compound & symmetry & system & theory & remark & result & observed \\
\hline
Ti5In2 & C2/m & Ga substituting for In, 1 in 8 & LDA & doubtful: it includes the strain energy of another functional's geometry & substitutional energy -0.6 eV & - \\
NiCr₄(010) & Fmmm & slab thickness = 7.7 Å & HSE06 & - & work function Φ 4.8 eV & - \\
CoU(110) & I2₁3 & slab thickness = 8.8 Å & SOGGA & doubtful: it includes the strain energy of another functional's geometry & surface energy 2.4 J/m2 & - \\
SnGe2SiTe4S4 & P2 & - & AM05 & doubtful: it includes the strain energy of another functional's geometry & formation energy per atom -0.2 eV per atom & - \\
Pd2MnTe4 & I41/amd & As substituting for Te, 1 in 16 & HSE06 & - & near-Fermi-level density of states (DOS, window half-width ≈ 0.4 eV) 0.457 states/eV per atom; spin polarisation of the electronic states near the Fermi level -13.58 %; net magnetic moment of the simulation cell (spin only) 15.63 Bohr magnetons; max. atomic spin moment ms 4.494 Bohr magnetons & - \\
Ir₄Cr(001) & I4/m & slab thickness = 7.5 Å & r²SCAN+rVV10 & - & work function Φ 5.3 eV & - \\
SnZr₄C₂Sb & P6̄m2 & - & r2SCAN & - & near-Fermi-level density of states (DOS, window half-width ≈ 0.4 eV) 0.403 states/eV per atom & - \\
InLiK₂As₂(110) & Cmce & slab thickness = 9.9 Å & HSEsol & - & VBM depth below vacuum 3.8 eV & - \\
In₁₂PtPdCa₂ & I4/mmm & - & PET-OMat-S (machine-learned potential) & - & formation energy per atom -0.3 eV per atom & - \\
Zn₂HgSSe₂ & Imm2 & - & MS1 & doubtful: it includes the strain energy of another functional's geometry & formation energy per atom -0.5 eV per atom & - \\
Zn₂CdS₃(112̄0) & R3m & slab thickness = 7.8 Å & HSE06 & - & VBM depth below vacuum 6.8 eV & - \\
Au₂In₃P₅ & C2/m & - & MACE-MPA-0 (machine-learned potential) & - & average volume per atom 20 Å³ per atom & - \\
SnTi₂NbS₈ & C2 & - & r²SCAN+D3(BJ) & - & lattice constant a 11.47 Å; cell length b 7.052 Å; c-axis length 6.090 Å & - \\
Ba₅SbP₂ & Fmmm & substitutional As on the P site (As_{P}), on 1 of 8 sublattice sites & r²SCAN+SOC & - & near-Fermi-level density of states (DOS, window half-width ≈ 0.4 eV) 0.519 states/eV per atom & - \\
NiFr₂O₂ & I4/mmm & - & r2SCAN & - & max. atomic spin moment ms 1.311 Bohr magnetons & - \\
Ga₅Zn₃ & R3̄m & - & AM05 & - & near-Fermi-level density of states (DOS, window half-width ≈ 0.4 eV) 0.371 states/eV per atom & - \\
NiHf₂Si₂ & C2/m & neutral H interstitial (Hᵢ), 30-atom cell, μi = μi(pure element) & PBEsol & - & formation energy -0.5 eV & - \\
Ga₂CuAsTe₂ & - & (100) slab, thickness: approx. 10 Å, indexing: ordered cell, substitution: Sb for outermost As & r2SCAN & - & VBM depth below vacuum 4.1 eV & - \\
Pd₂LaGeSb & Cmme & substitutional Pb on the Ge site (Pb_{Ge}), on 1 of 6 sublattice sites & vdW-DF-C09 & - & near-Fermi-level density of states (DOS, window half-width ≈ 0.4 eV) 0.451 states/eV per atom & - \\
CoGe₂ & I4/mcm & - & LDA & - & near-Fermi-level density of states (DOS, window half-width ≈ 0.2 eV) 0.431 states/eV per atom & - \\
La4Pt2AuPb & Pmm2 & - & r²SCAN+rVV10+SOC & doubtful: it includes the strain energy of another functional's geometry & mixing energy relative to La₄Au₃Pb and La₄Pt₃Pb in the Pmm2 structure 6.680 meV per atom & - \\
Al₈RuOs₂Fe & Pm & - & HSE06 & - & computed VBM–CBM gap 0.0 eV & - \\
Bi₂UO₆ & P3̄m1 & substitutional Sb on the Bi site (Sb_{Bi}), on 1 of 8 sublattice sites & SevenNet-l3i5 (machine-learned potential) & - & substitutional energy 0.1 eV & - \\
PdCa₃Ba(100) & I4mm & slab thickness = 5.7 Å & HSE06 & doubtful: the gap is so narrow that the bands may be crossed or inverted & computed Eg (direct) 0.120 eV & - \\
La5AgIn4 & P4/mmm & (110) surface, 7.8 Å film & PBEsol & - & work function Φ 3.1 eV & - \\
NiSi & Pmmn & (010) surface, 9.8 Å film & PBEsol & - & near-Fermi-level density of states (DOS, window half-width ≈ 0.2 eV) 0.357 states/eV per atom & - \\
AcFBrI & R3m & two-dimensional crystal, layer count 3 & r²SCAN+D3(BJ) & - & electron band mass 0.57 m_0 & - \\
BiSnInMg(110) & P4mm & slab thickness = 7.3 Å & PBEsol & - & surface energy 0.5 J/m2 & - \\
Al₃TiSc₁₂ & P4/mmm & neutral Ti antisite on the Al site (Ti_{Al}) (site 2 of 2), 32-atom cell, μi = μi(pure element) & r2SCAN & - & formation energy 1.8 eV & - \\
rutile SnO2 & P42/mnm & Cd substituting for Sn, 1 in 8 & r2SCAN & doubtful: the moment doesn't fit the electron count, so bands are partly filled on this k-mesh & computed width of the largest electronic gap close to EF 1.167 eV; computed electronic gap between occupied and empty levels 0.000 eV & undoped SnO2 (rutile, P42/mnm): band gap = 3.7 eV \\
Cu₂PbBaTe₄ & Imma & - & HSE06 & - & near-Fermi-level density of states (DOS, window half-width ≈ 0.4 eV) 0.156 states/eV per atom & - \\
Ga₄SiO₈(110) & C2/m & slab thickness = 8.5 Å & r2SCAN & - & surface energy 1.3 J/m2 & - \\